{"compound": "ordered K0.5Na0.5CeS2", "space_group": "Imma", "method": "r2SCAN+rVV10", "principal EFG component Vzz at the K site [×10²¹ V/m²]": 0.59, "(Vxx − Vyy)/Vzz at the K site": 0.31, "K quadrupolar coupling magnitude [MHz]": 0.859, "maximum potassium nuclear quadrupole resonance (NQR) frequency [MHz]": 0.436, "principal EFG component Vzz at the Na site [×10²¹ V/m²]": 0.162, "(Vxx − Vyy)/Vzz at the Na site": 0.27}
{"compound": "ZnRuMo", "space_group": "I4mm", "method": "r²SCAN", "principal EFG component Vzz at the Mo site [×10²¹ V/m²]": 2.76, "(Vxx − Vyy)/Vzz at the Mo site": 0.00, "Mo quadrupolar coupling magnitude [MHz]": 1.47, "maximum molybdenum nuclear quadrupole resonance (NQR) frequency [MHz]": 0.441, "principal EFG component Vzz at the Ru site [×10²¹ V/m²]": -5.03, "(Vxx − Vyy)/Vzz at the Ru site": 0.00}
{"compound": "AlGa2Sr8", "space_group": "C2/m", "method": "r²SCAN", "principal EFG component Vzz at the Ga site [×10²¹ V/m²]": -3.95, "(Vxx − Vyy)/Vzz at the Ga site": 0.72, "Ga quadrupolar coupling magnitude [MHz]": 16.3, "maximum gallium nuclear quadrupole resonance (NQR) frequency [MHz]": 8.85}
{"compound": "Sr2FeZrO6", "space_group": "P4/mmm", "method": "r2SCAN+U", "principal EFG component Vzz at the Sr site [×10²¹ V/m²]": 0.05, "(Vxx − Vyy)/Vzz at the Sr site": 0.00, "Sr quadrupolar coupling magnitude [MHz]": 0.383, "maximum strontium nuclear quadrupole resonance (NQR) frequency [MHz]": 0.064, "principal EFG component Vzz at the Fe site [×10²¹ V/m²]": -7.80, "(Vxx − Vyy)/Vzz at the Fe site": 0.00}
{"compound": "TaCrSi", "space_group": "Pnma", "method": "r²SCAN", "principal EFG component Vzz at the Ta site [×10²¹ V/m²]": 9.80, "(Vxx − Vyy)/Vzz at the Ta site": 0.33, "Ta quadrupolar coupling magnitude [MHz]": 751, "maximum tantalum nuclear quadrupole resonance (NQR) frequency [MHz]": 159, "principal EFG component Vzz at the Cr site [×10²¹ V/m²]": 2.42, "(Vxx − Vyy)/Vzz at the Cr site": 0.28}
{"compound": "HfIn2I2Br4", "space_group": "C2/m", "method": "r2SCAN+rVV10", "principal EFG component Vzz at the In site [×10²¹ V/m²]": 1.20, "(Vxx − Vyy)/Vzz at the In site": 0.88, "In quadrupolar coupling magnitude [MHz]": 22.5, "maximum indium nuclear quadrupole resonance (NQR) frequency [MHz]": 3.50, "principal EFG component Vzz at the Hf site [×10²¹ V/m²]": 11.0, "(Vxx − Vyy)/Vzz at the Hf site": 0.18}
{"compound": "Sn2ScCsCl8", "space_group": "P-3", "method": "r2SCAN+rVV10", "principal EFG component Vzz at the Cs site [×10²¹ V/m²]": -2.88, "(Vxx − Vyy)/Vzz at the Cs site": 0.00, "Cs quadrupolar coupling magnitude [MHz]": 0.239, "maximum cesium nuclear quadrupole resonance (NQR) frequency [MHz]": 0.051, "principal EFG component Vzz at the Sc site [×10²¹ V/m²]": -0.26, "(Vxx − Vyy)/Vzz at the Sc site": 0.01}
{"compound": "SnGaS2", "space_group": "I4/mcm", "method": "r²SCAN", "principal EFG component Vzz at the S site [×10²¹ V/m²]": 4.99, "(Vxx − Vyy)/Vzz at the S site": 0.80, "S quadrupolar coupling magnitude [MHz]": 8.37, "maximum sulfur nuclear quadrupole resonance (NQR) frequency [MHz]": 4.61}